DFT results

An ordered alloy formed by replacing 1 out of every 16 Ge atoms with In in Ge in Fd-3m (neutral Ge15In supercell, space group F-43m, uniaxial tension along [111], all other stress components relaxed) was studied in GGA-PBEsol, where its true stress at 1% tensile strain equals 0.98 GPa, its true stress at 2.5% tensile strain equals 2.48 GPa, its true stress at 5% tensile strain equals 4.91 GPa, its true stress at 7.5% tensile strain equals 7.04 GPa, its true stress at 10% tensile strain equals 9.02 GPa and its true stress at 12.5% tensile strain equals 10.8 GPa.
the intermediate in the aqueous cleavage of the Si-N bond of Si(OSi(OH)3)(OH)2-NHSiH3 (a cluster model of nitride with silica on it) by two HF (3 further explicit waters, etchant at 1 mol/L, its parts already together, associative path; at this point: adduct) was studied in B3LYP-D4/C-PCM, where its internuclear distance of the scissile Si–N bond to the leaving group equals 2.024 Å, its new Si–F bond length equals 1.695 Å and its bond angle between the newly attached and departing groups equals 176 deg.
Ge_La–N_O in A-type La2O3 (charge +3, spin 1/2, on the O site with 4 La at a mean 2.39 Å, about C1 symmetry, nucleus: Ge with 3 O at 1.75 to 1.77 Å and 1 N at 1.91 Å, part of the defect, 1.91 Å from the atom with the most spin) was studied in HSE (remark: the isotropic part lacks core polarization), where its ⁷³Ge isotropic HF parameter a equals 17.3 MHz and its anisotropic ⁷³Ge hyperfine coupling constant b (A∥ = a + 2b) equals 0.61 MHz.
The recoil ejection of Ti from the surface of bare TiN(100) + 8.4 O/nm² (outward normal recoil of Ti (1 Ti-N, 4 Ti-O surface bonds, depth 0.25 Å below the top atom), cell area 0.71 nm², 0 K) was studied in RPBE on r²SCAN geometries (remark: not checked against measurements; the free atom's calculated spin isn't the real one's), where its rigid dissociation energy for loss of neutral Ti (no atoms relaxed) equals 16.86 eV.
gas-phase ZnCl2 + CH3CH(CH3)OH ⟶ Zn(CH3CH(CH3)O)Cl + HCl was studied in collision-limit rate theory on PW6B95-D3(BJ)//ωB97X-D3(BJ) (remark: the same calculation in ωB97M-V missed its lab check on rates; no saddle was found, and the real rate may be far lower), where its upper limit to log₁₀ k at 100 °C (high-pressure limit, k in cm³ molecule⁻¹ s⁻¹) equals -22.1, its upper limit to log₁₀ k at 200 °C (high-pressure limit, k in cm³ molecule⁻¹ s⁻¹) equals -19.5, its upper limit to log₁₀ k at 300 °C (high-pressure limit, k in cm³ molecule⁻¹ s⁻¹) equals -17.9 and its upper limit to log₁₀ k at 400 °C (high-pressure limit, k in cm³ molecule⁻¹ s⁻¹) equals -16.7.
Within PBEsol ΔSCF on r²SCAN geometries, V_Mo–H_i in 2H-MoS2 (2H polytype, at the measured lattice, charge -3, atom: S with 2 Mo at 2.35 to 2.36 Å, 2.5 Å from the defect) (remark: such values missed their lab check, which had only other elements; an unsure alignment) is found to have a ΔE_B(S 2p) relative to the perfect crystal of -2.32 eV.
the reaction PtF6(g) + 3 Zn(C2H5)2(g) → Pt(s) + 3 Zn(g) + 6 C2H4(g) + 6 HF(g) was studied in ωB97M(2) with measured sublimation enthalpies (remark: the same calculation in ωB97M-V missed its lab check), where its reaction enthalpy ΔH at T = 298 K equals -4.39 eV.
the reaction N2H4* → NH2NH* + H* on Mo(321) precovered with 3.0 (CH3)3CN per nm² (1.67 nm² cell) was studied in RPBE//rev-vdW-DF2 (remark: not checked against measurements; the layer rearranges into a lower form than its reference; the layer has a lower arrangement that the search missed; the search may have missed a lower arrangement of the layer), where its reaction energy for separately adsorbed reactants and products equals -0.96 eV.
Within r²SCAN-D4/SMD//B3LYP-D4 with no outer waters, the conversion of aqueous [Pb(H2PO4)(H2O)4]⁺ and H2PO4⁻ into dissolved [Pb(H2PO4)2(H2O)3] plus H2O (ligand, in any protonation state: phosphate) (remark: the same calculation in ωB97M-V/SMD missed its lab check; the method's mean absolute error on like measurements is 10.1 log units) is found to have a decadic logarithm of the complexation constant at 25 °C of 8.0.
Within r²SCAN-D4/SMD//B3LYP-D4 with no outer waters, the aqueous conversion of [Ge(C3H2O4)(H2O)] (trigonal pyramidal, singlet, ligand bound by 2 carboxyl O) to [Ge(C3H3O4)(OH)(H2O)] (trigonal pyramidal, singlet, ligand bound by 1 carboxyl O, protonated at carboxyl O) (balanced by liquid water; ligand, in any protonation state: malonate) (remark: not checked against measurements) is found to have a Gibbs energy change under standard-state conditions at 25 °C of 9.3 kJ mol⁻¹.
Within ωB97M-V//ωB97X-D3(BJ), gaseous NbF3(OiPr) (name: trifluoro(isopropoxo)niobium) (remark: not checked against measurements) is found to have an adiabatic electron affinity of 1.25 eV.
Ru interstitial in a-SnO2 (q = 0, ensemble mean over amorphous models, lowest-energy site in each) was studied in r²SCAN (remark: this method missed its lab check; a learned potential made the glass; charge or spin leaves the guest in some cells), where its nearest-neighbour distance from Ru equals 1.98 Å.
A Si atom (bonded to 4 O at 1.61 to 1.62 Å; bonded to the added O; 3.4 Å into the amorphous SiO2 from the interface) at interstitial O (charge -1; spin moment 1 μB; 4.1 Å into the amorphous SiO2 from the interface) in a stack of SiO2 on (001) silicon under 1.5% in-plane biaxial compression was studied in PBEsol ΔSCF on HSE06 geometries (remark: atoms' shifts narrowly missed their lab check; one small model of the interface; the mean of any spin-split line; includes a wider rearrangement of the stack; atoms move off their sites; a lower structure may be missing; the frozen core made Si's shifts 12% too large in test molecules; not converged with the cell's size), where its ΔE_B(Si 2p) relative to the same atom in the defect-free system equals -0.32 eV.
the aqueous redox couple [GeF(OH)5]²⁻/[GeOF(OH)]²⁻, written as [GeF(OH)5]²⁻ + 2 H⁺ + 2 e⁻ ⇌ [GeOF(OH)]²⁻ + 3 H2O was studied in r²SCAN-D4/SMD//B3LYP-D4 with 12 explicit outer waters (remark: the method's mean absolute error on like measurements is 0.30 V), where its standard half-cell reduction potential versus SHE equals -0.46 V.
the cleavage of the In–As bond by HF in water for the In(OH)2(H2O)-AsH2 cluster model of InAs (no further explicit waters, etchant at 1 mol/L, a path on which the metal first binds the new group) was studied in ωB97M-V/C-PCM//B3LYP-D4 (remark: this method missed its lab check; includes the metal's uptake of water; the metal may hold too few waters), where its ΔG_RC relative to isolated reactants (T = 25 °C) equals -22.6 kJ mol⁻¹, its Gibbs energy of the first transition state relative to the separated reactants, 2 H transfers, 25 °C equals 89.5 kJ mol⁻¹, its ΔG_INT1 vs. separate reactants (bond unbroken, no new ligand other than H2O on the metal, 25 °C) equals 51.5 kJ mol⁻¹, its relative Gibbs energy of TS2 (In-F formation and H transfer, 25 °C, separated reactants = 0) equals 73.7 kJ mol⁻¹, its second-intermediate free energy referenced to the free reactants (bond not yet broken, entering group other than water bonded to the metal, 25 °C) equals 23.6 kJ mol⁻¹ and its free energy of the product complex with respect to the isolated reactants at 25 °C equals 35.0 kJ mol⁻¹.
A surface Ti atom (bonded to 6 O; 1.5 Å below the adsorbate-free surface's top heavy atom) beside the adsorbed product of the step O-H* + MoO2Cl2 → O-MoO2Cl* + HCl on OH-terminated anatase TiO2(001) (4.7 terminal OH nm⁻²) (coverage 0.78 × 10¹⁴ cm⁻²) was studied in HSE06 ΔSCF on r²SCAN+rVV10 geometries (remark: its lab check passed, but had no case like this; the real surface's full reconstruction is left out; the product may have lower forms; less sure for a transition metal in a compound), where its ΔE_B(Ti 2p3/2) relative to the substrate line equals -0.04 eV.